First-principles data

[DFT (PBEsol)] Li₂CaGe (Fm3̄m, #225), (110) slab, thickness t = 9.3 Å: density of electronic states g(E) within roughly 0.2 eV on either side of the Fermi level = 0.071 states/eV per atom
[DFT (PBEsol)] BaRh2Si2 (P21/c), (010) surface, 10.0 Å film: density of electronic states g(E) within roughly 0.2 eV on either side of the Fermi level = 0.486 states/eV per atom
[DFT (PBEsol)] MgMnGe (P4/nmm, #129), (100) slab, thickness t = 9.6 Å: specific surface energy = 1.5 J/m²
[DFT (r2SCAN)] ScRuPtSn (I4̄m2, #119), neutral ruthenium-on-scandium antisite, 32 atoms per supercell: density of electronic states g(E) within roughly 0.4 eV on either side of the Fermi level = 0.372 states/eV per atom
[r2SCAN+rVV10] Sc₄ZrCu₅ (P4/mmm, #123), (101) slab, thickness t = 12.6 Å: density of electronic states g(E) within roughly 0.2 eV on either side of the Fermi level = 0.853 states/eV per atom
[DFT (r2SCAN)] MnAlB (P2/m): density of electronic states g(E) within roughly 0.4 eV on either side of the Fermi level = 0.415 states/eV per atom
[EAM (force field)] Co2PtNi8 (C2/m): K0 = 189 GPa
[DFT (PBEsol)] Ba₁₂AlZn₂ (I4/m, #87): elastic stiffness constant C33 = 29.35 GPa, elastic stiffness constant C44 = 10.13 GPa, ω_max(Γ) of the simulation cell = 179.8 cm⁻¹, energy of mixing ΔE_mix (reference states: Ba₄Al and Ba₄Zn, both in space group I4/m) = -0.231 meV per atom, νH = 0.226, polycrystalline longitudinal sound velocity = 2.305 km/s
[MACE-MPA-0 (machine-learned potential)] TaTiRu₄Rh₂Al₄ (I4mm, #107): formation energy = -0.8 eV per atom
[r2SCAN+rVV10] Ir₃Ni₇ (C2/m, #12), (100) slab, thickness t = 12.6 Å: WF = 4.8 eV
[hybrid DFT (HSE06)] TaMoN (P4/nmm, #129), selenium on the nitrogen site, Se doping level: 6.25%: density of electronic states g(E) within roughly 0.4 eV on either side of the Fermi level = 0.233 states/eV per atom
[HISS] Ti2Ag (I4/mmm): density of electronic states g(E) within roughly 0.4 eV on either side of the Fermi level = 0.389 states/eV per atom
[DFT (PBEsol)] TiNb₂Si₂ (P4/mbm, #127), germanium on the silicon site, substitution level 1/12: density of electronic states g(E) within roughly 0.4 eV on either side of the Fermi level = 0.384 states/eV per atom
[PBEsol+DMFT] BaFeRhP₂ (I4̄m2, #119), (100) slab, thickness t = 3.8 Å: highest long-lived on-site d-electron moment in the paramagnetic (PM) phase = 1.946 μB, maximum instantaneous local moment of a d shell = 2.340 μB
[r2SCAN+D4] SrZnBiH (P3m1): volume = 22 Å³ per atom
[r2SCAN+SOC] Zr₂N (I4₁/amd, #141), (001) slab, thickness t = 11.9 Å: WF = 3.2 eV
[DFT (r2SCAN)] MgZnSe₂ (P3m1, #156), antimony on the selenium site (next to 1 Mg and 3 Zn), substitution level 1/18: ΔE_sub = 2.9 eV
[r2SCAN+SOC] Sc2TeSe (P63/mmc), I substituting for Te, 1 in 8: density of electronic states g(E) within roughly 0.4 eV on either side of the Fermi level = 0.496 states/eV per atom
[HSEsol] Co₂GaAl, (110)-oriented film, ca. 8 Å thick, outermost aluminum exchanged for manganese: theoretical VBM–CBM gap = 0.0 eV
[HISS] Y₂Pd₂In (P4/mbm, #127), (100) slab, thickness t = 3.8 Å (remark: doubtful): density of electronic states g(E) within roughly 0.2 eV on either side of the Fermi level = 0.653 states/eV per atom
[DFT-LDA] Mg₄Pb₄TeS₃Se₄ (P1, #1) (remark: doubtful: it includes the strain energy of another functional's geometry): energy of mixing ΔE_mix (reference states: MgPbSSe and MgPbTeSe, both in space group C2/m) = 13.25 meV per atom
[PET-MAD-S 1.6 (machine-learned potential)] Ca₄YSe₅ (I4/mmm, #139), (001) slab, thickness t = 14.6 Å: specific surface energy = 0.4 J/m²
[DFT (r2SCAN)] TaMo₃Se₇Te (P3m1, #156), phosphorus on the tellurium site, substitution level 1/4 (remark: doubtful: it includes the strain energy of another functional's geometry): ΔE_sub = 0.4 eV
[MS-B86bl] LaPtCu₄ (P6̄m2, #187): density of electronic states g(E) within roughly 0.4 eV on either side of the Fermi level = 0.454 states/eV per atom